{"formula": "ordered Cd₀.₂₅Zn₀.₇₅Se₀.₇₅Te₀.₂₅", "sg": "P3m1", "case": "uniaxial [112̄0] strain of -0.75%", "xc": "r²SCAN", "calculated smallest direct gap [eV]": 0.252}
{"formula": "Sr₂PtO₄", "sg": "Cmmm", "xc": "DFT-LDA", "mean electron mass [electron masses]": 1.44}
{"formula": "BaSrGe", "sg": "F-43m", "xc": "GLLB-SC", "hole mass (harmonic mean over directions) [m_e]": 0.724}
{"formula": "HfMo₂O₈", "sg": "P3̄m1", "case": "(0001) in-plane biaxial strain of -2.4%", "xc": "HSE06+D3", "remark": "doubtful: two programs disagree under rVV10", "lattice constant c [Å]": 6.388, "strain normal to the (0001) plane [%]": 4.535}
{"formula": "ordered Ba₀.₂Sr₀.₂Ca₀.₆O", "sg": "Cm", "xc": "r²SCAN", "energy of formation [eV per atom]": -3.01}
{"formula": "MnAl2Pd9", "sg": "P-3m1", "xc": "rVV10", "remark": "doubtful: it includes the strain energy of another functional's geometry", "energy of mixing from MnPd3 and AlPd3 in the Pm-3m structure [meV/atom]": -0.515}
{"formula": "H₂SeCl", "sg": "P1", "xc": "HSE06+D3(BJ)", "lowest optical phonon at the zone centre (negative if imaginary) [cm⁻¹]": 32.12}
{"formula": "ordered Mg₀.₅Zn₀.₅S", "sg": "I4̄2d", "case": "uniaxial [110] strain of +3%", "xc": "vdW-DF-cx", "energy relative to the unstrained cell [meV/atom]": 3.504, "uniaxial stress, positive in tension [GPa]": 1.642}
{"formula": "NiGe", "sg": "P213", "case": "on the lattice of NiSi", "xc": "r²SCAN", "density of states within about 0.2 eV of the Fermi level [states/eV per atom]": 0.318}
{"formula": "Na2Al2Po3Te", "sg": "Fmm2", "xc": "PET-MAD-S 1.6 (machine-learned potential)", "shear modulus (Hill average) [GPa]": 8.73, "Young's modulus (Hill average) [GPa]": 23.29, "highest zone-centre vibration of the computed cell [cm⁻¹]": 331.5, "energy of mixing from NaAlPo2 and NaAlTe2 in the I4/mcm structure [meV/atom]": 5.433, "Poisson's ratio (Hill average)": 0.334, "longitudinal speed of sound in a polycrystal [km/s]": 2.489}
{"formula": "TiAgCl₆", "sg": "P1̄", "xc": "HSE", "remark": "doubtful: it relaxed to a cell whose proportions differ from the given one's by over 8%", "energy of formation [eV per atom]": -1.14}
{"formula": "infinite-layer SrCuO2", "sg": "P4/mmm", "xc": "GGA-PBEsol", "energy of formation [eV per atom]": -1.81}
{"formula": "cubic BAs", "case": "uniaxial [001] strain of -3%", "xc": "r²SCAN", "energy relative to the unstrained cell [meV/atom]": 10.20, "uniaxial stress, positive in tension [GPa]": -7.861}
{"formula": "BeCd₃Te₄", "sg": "R3m", "xc": "r2SCAN0", "calculated smallest direct gap [eV]": 2.787}
{"formula": "Y₂In₂AlN₅", "sg": "R3̄m", "xc": "GGA-PBEsol", "elastic constant C13 [GPa]": 97.75, "elastic constant C33 [GPa]": 347.3, "elastic constant C44 [GPa]": 88.66, "Poisson's ratio (Hill average)": 0.289, "longitudinal speed of sound in a polycrystal [km/s]": 6.698, "transverse speed of sound in a polycrystal [km/s]": 3.648}
{"formula": "NaInSi", "sg": "P4/nmm", "xc": "GGA-PBEsol", "density [g/cm³]": 3.795, "mean distance to the nearest neighbour [Å]": 2.870, "lattice constant a [Å]": 4.424, "lattice constant c [Å]": 7.418, "mean distance from the In site to its 4 nearest neighbours [Å]": 2.783}
{"formula": "NiCu₇", "sg": "Fm3̄m", "case": "fixed PdCu₇ cell", "xc": "DFT-LDA", "net moment [μB per atom]": 0.00}
{"formula": "Ag₄SnIn", "sg": "P4/mmm", "xc": "AM05", "density of states within about 0.2 eV of the Fermi level [states/eV per atom]": 0.264}
{"formula": "MgIrRhAl", "sg": "F4̄3m", "xc": "GGA-PBEsol", "energy of formation [eV per atom]": -0.73}
{"formula": "PtAu2", "sg": "C2/m", "xc": "EAM (force field)", "remark": "without LO-TO splitting", "top optical phonon [cm⁻¹]": 140}
{"formula": "KLi₂P", "sg": "R3̄m", "xc": "r²SCAN", "hole mass (harmonic mean over directions) [m_e]": 0.494}
{"formula": "RbAu₃S₂", "sg": "P3̄m1", "xc": "mBEEF", "calculated smallest direct gap [eV]": 2.701}
{"formula": "SnPbCl₂I₂", "sg": "P1̄", "xc": "r2SCAN+rVV10", "remark": "without LO-TO splitting", "top optical phonon [cm⁻¹]": 217}
{"formula": "Hg3Zn2Te5", "sg": "R3m", "xc": "PET-MAD-S 1.6 (machine-learned potential)", "elastic constant C44 [GPa]": 13.80, "Poisson's ratio (Hill average)": 0.332, "longitudinal speed of sound in a polycrystal [km/s]": 3.001, "transverse speed of sound in a polycrystal [km/s]": 1.504, "elastic Debye temperature [K]": 157.1}
{"formula": "Y₃Ir₂CuAl₃", "sg": "P6̄2m", "case": "fixed Y₃Ni₂CuAl₃ cell", "xc": "r²SCAN", "density of states within about 0.2 eV of the Fermi level [states/eV per atom]": 0.489}
{"formula": "Zr₃STe₃Se₂", "sg": "P1", "xc": "BEEF-vdW", "volume [Å³ per atom]": 30.2}
{"formula": "HfNb₅Pd₂", "sg": "Immm", "xc": "OFR2", "calculated band gap [eV]": 0.00}
{"formula": "ZrTiPSe₂", "sg": "P2/m", "xc": "DFT-LDA", "remark": "doubtful: it includes the strain energy of another functional's geometry", "energy of mixing from Ti2PSe2 and Zr2PSe2 in the R-3m structure [meV/atom]": 30.20}
{"formula": "SiHF₃", "sg": "Cmc2₁", "xc": "HSE06+D3", "volume [Å³ per atom]": 15.7}
{"formula": "Sc₃Pd₂Mg", "sg": "P4/mmm", "xc": "rev-vdW-DF2", "density of states within about 0.2 eV of the Fermi level [states/eV per atom]": 0.744}
{"formula": "In3AlS6", "sg": "Cm", "case": "+1.2% shear strain between [100] and [010]", "xc": "r2SCAN+D3(BJ)", "remark": "without LO-TO splitting", "top optical phonon [cm⁻¹]": 544}
{"formula": "Al₄SnSb", "sg": "P4/mmm", "xc": "GGA-PBEsol", "density of states within about 0.2 eV of the Fermi level [states/eV per atom]": 0.460, "Drude plasma energy (mean over directions) [eV]": 7.862, "Drude plasma energy (in the basal plane) [eV]": 6.996, "Drude plasma energy (along c) [eV]": 9.358, "resistivity times mean free path, ρλ (mean over directions) [10⁻¹⁶ Ω m²]": 8.884, "resistivity times mean free path, ρλ (in the basal plane) [10⁻¹⁶ Ω m²]": 10.55}